crystal & space group & system & functional & remark & mean electron effective mass [electron masses] \\
\hline
Ag3 As2 O8 Sc1 & C2/m & biaxially strained by +2.4% in the (100) plane & HSE06 & - & 0.40 \\
AgGa4AlSe8 & P-42m & - & PBEsol+D3(BJ) & - & 0.13 \\
ordered Ge0.75Si0.25C & P-6m2 & -2% [11-20] uniaxial strain & r2SCAN+rVV10 & - & 0.38 \\
Fe1 P1 Se1 & P21/c & - & r²SCAN & doubtful: the gap is so narrow that the bands may be inverted & 1.75 \\
Rb2Al2BiAsH2 & Pm & -2.4% uniaxial strain along [010] & r²SCAN & - & 0.15 \\
C7H9N & Fdd2 & - & r2SCAN+D3(BJ) & doubtful & 2.71 \\
Bi2 S2 Se1 & Pnnm & - & HSE06 & doubtful & 0.18 \\
Br3 C1 F3 Si1 & C2/m & keeping the CCl3F3Si lattice & rVV10 & - & 1.25 \\
F6 Sb1 Tl1 & R-3 & - & MS2 & - & 0.89 \\
hexagonal La2O3 & - & - & LAK & - & 1.31 \\
InGaSSe & - & sheet, -0.75% biaxial strain in its plane & WC & - & 0.30 \\
C24H16F4I2N2 & P-1 & ε = +2.4% along [010], all other strain components zero & vdW-DF-cx & doubtful & 7.47 \\
Al1 O4 W1 & C2/m & (100)-plane biaxial strain: +3%, cell clamped out of plane & LDA & doubtful & 1.98 \\
Hg2 Pb1 S6 Zn3 & P1 & - & r²SCAN & - & 0.27 \\
CH3N3O2Se & P-1 & biaxially strained by -0.8% in the (010) plane & HISS & doubtful & 3.36 \\
Ca2 O1 S1 & Pmmn & - & PBEsol & - & 0.47 \\
parawollastonite-type CdSiO3 & - & ε = +2% along [010], all other strain components zero & HSEsol & - & 0.38 \\
In2 S8 Zn5 & I-4m2 & ε = +1.6% along [110], all other strain components zero & HSE06 & - & 0.20 \\
Ga1 In1 K2 Te4 & C2 & - & r²SCAN & - & 0.32 \\
2H-WS2 & P63/mmc & shear strain of +2.4% between the [11-20] and [1-100] directions & rVV10 & doubtful & 0.57 \\
C6 N6 S3 & P21 & pressure: 2 GPa & r2SCAN+D3(BJ) & - & 1.19 \\
In1 N8 Sc6 Y1 & C2/m & biaxially strained by +1% in the (001) plane & r²SCAN & - & 0.32 \\
KTaO2 & R3m & - & PBEsol & - & 0.59 \\
C4H12Si & Pnma & - & r2SCAN+D4 & - & 0.58 \\
GaBN2 & Pmma & - & r2SCAN+rVV10 & - & 0.48 \\
Ba4BiI5 & Immm & +3.38% shear strain between [010] and [001] & r²SCAN & - & 0.44 \\
HgZn3S4 & P3m1 & +2% biaxial strain in the (0001) plane, other dimensions held & PBEsol & - & 0.11 \\
C2H4O2SSe & Pc & - & MS-PBEl & - & 1.18 \\
rhombohedral LaCrO3 & - & - & PBEsol & doubtful & 0.83 \\
ilmenite ZnSnO3 & - & -3% [0001] uniaxial strain & HSE06 & - & 0.24 \\
Bi3 O2 S4 Sb1 & Cm & pressure: 3 GPa & PBEsol & - & 0.23 \\
Mg4 O7 Zn3 & R-3m & - & r²SCAN & - & 0.36 \\